Calculated properties

r²SCAN+D3(BJ)-ATM predicts that Ga3CuBa in #107 has a DOS near E_F (about ±0.2 eV) of 0.386 states/eV per atom.

r2SCAN predicts that Nb3Se2 in #139 has a DOS near E_F (about ±0.2 eV) of 0.395 states/eV per atom.

HSE06 predicts that the (11-20) surface of NiAgF2 in R-3m (4.4 Å film) (remark: doubtful) has a DOS near E_F (about ±0.2 eV) of 0.297 states/eV per atom and a spin polarization near the Fermi level of -79.94 %.

r2SCAN predicts that AlMo2Ti3 (110) in #123 (t_film = 9.1 Å) has a DOS near E_F (about ±0.2 eV) of 1.087 states/eV per atom.

r2SCAN predicts that GaZn3Ba (100) in #107 (t_film = 9.0 Å) (remark: doubtful) has a DOS near E_F (about ±0.2 eV) of 0.563 states/eV per atom.

r²SCAN+SOC predicts that ordered WGe0.5Si1.5 (001) in #11 (t_film = 7.9 Å) has a DOS near E_F (about ±0.2 eV) of 0.437 states/eV per atom.

PBEsol predicts that Nb2Ti5 (001) in #15 (t_film = 13.4 Å) has a DOS near E_F (about ±0.2 eV) of 1.444 states/eV per atom.

LDA gives NiHoGe2 in #63 a DOS near E_F (about ±0.2 eV) of 4.499 states/eV per atom, a spin polarization near the Fermi level of -91.31 % and a maximum site-projected spin moment of 3.540 μB.

HSE06 predicts that CuUAs2 (100) in #129 (t_film = 3.9 Å) has a DOS near E_F (about ±0.2 eV) of 0.181 states/eV per atom, a spin polarization near the Fermi level of 28.09 % and a maximum site-projected spin moment of 1.740 μB.

optB88-vdW predicts that HgAsP (11-20) in #160 (t_film = 3.5 Å) has a DOS near E_F (about ±0.2 eV) of 0.408 states/eV per atom.

PBEsol gives the (10-10) surface of Y6AlSb2 in P-62m (7.1 Å film) a DOS near E_F (about ±0.2 eV) of 1.636 states/eV per atom.

MS-PBEl predicts that Sr2CaAu2 in P4/mbm has a DOS near E_F (about ±0.2 eV) of 0.622 states/eV per atom.

r²SCAN+rVV10 predicts that the (100) surface of TiRh2Al in I4/mmm (6.2 Å film) has a DOS near E_F (about ±0.2 eV) of 0.888 states/eV per atom.

r²SCAN+SOC gives the (11-20) surface of SrYZn2Ga2 in P-3m1 (8.9 Å film) a DOS near E_F (about ±0.2 eV) of 0.570 states/eV per atom.

HISS gives the (110) surface of V3Mo in Fm-3m (8.5 Å film) a DOS near E_F (about ±0.2 eV) of 0.770 states/eV per atom.

rev-vdW-DF2 gives PtLa3Te2 (100) in #139 (t_film = 4.5 Å) (remark: doubtful) a DOS near E_F (about ±0.2 eV) of 1.367 states/eV per atom.

PBEsol gives the (110) surface of Ta8Zn in I4/mmm (13.6 Å film) a DOS near E_F (about ±0.2 eV) of 0.954 states/eV per atom.

PBEsol gives the (100) surface of KAgF3 in Pnma (9.2 Å film) a DOS near E_F (about ±0.2 eV) of 0.237 states/eV per atom.

LDA predicts that Sc2As (10-10) in #189 (t_film = 6.3 Å) has a DOS near E_F (about ±0.2 eV) of 1.226 states/eV per atom.

vdW-DF3-opt1 predicts that Sr2Ni2Sn2N in C2/m has a DOS near E_F (about ±0.2 eV) of 0.512 states/eV per atom.

r²SCAN+SOC predicts that Sn8AgAu6 (0001) in #148 (t_film = 12.5 Å) has a DOS near E_F (about ±0.2 eV) of 0.438 states/eV per atom.

LDA gives W4TaTi in #65 a DOS near E_F (about ±0.2 eV) of 0.652 states/eV per atom.

vdW-DF2 gives Rh2Ir7 (11-20) in #162 (t_film = 9.4 Å) a DOS near E_F (about ±0.2 eV) of 1.211 states/eV per atom.

GAM gives ZrGe (010) in #63 (t_film = 20.1 Å) a DOS near E_F (about ±0.2 eV) of 0.523 states/eV per atom.

HISS predicts that a (001)-cut slab of InAgSr3 (~11 Å slab cut parallel to {110} of the tetragonal parent structure, with Ga occupying the outermost In sites) (remark: doubtful) has a DOS near E_F (about ±0.2 eV) of 0.718 states/eV per atom.

WC gives CuMgBaAs2 (100) in #119 (t_film = 8.4 Å) a DOS near E_F (about ±0.2 eV) of 0.248 states/eV per atom.

rev-vdW-DF2 gives CaLa2Ru in C2/m a DOS near E_F (about ±0.2 eV) of 0.762 states/eV per atom.

HSE06 predicts that ZnMoNb2 in #123 has a DOS near E_F (about ±0.2 eV) of 0.328 states/eV per atom and an average electron speed at the Fermi level of 5.038 10⁵ m/s.

SOGGA gives AlNiRuMn (110) in #216 (t_film = 4.1 Å) a DOS near E_F (about ±0.2 eV) of 1.014 states/eV per atom, a spin polarization near the Fermi level of 47.05 % and a maximum site-projected spin moment of 3.412 μB.

r2SCAN gives Sn3IrCa (100) in #107 (t_film = 9.5 Å) a DOS near E_F (about ±0.2 eV) of 0.478 states/eV per atom.

rVV10 gives ordered TiS0.5Te1.5 in #6 a DOS near E_F (about ±0.2 eV) of 0.432 states/eV per atom, an arithmetic mean of the Voigt and Reuss shear moduli of 17.63 GPa, an aggregate Young's modulus Y (VRH) of 44.39 GPa and a VRH Poisson's ratio of 0.259.

r²SCAN+SOC predicts that CuCsF3 (100) in #140 (t_film = 12.9 Å) (remark: doubtful) has a DOS near E_F (about ±0.2 eV) of 0.227 states/eV per atom.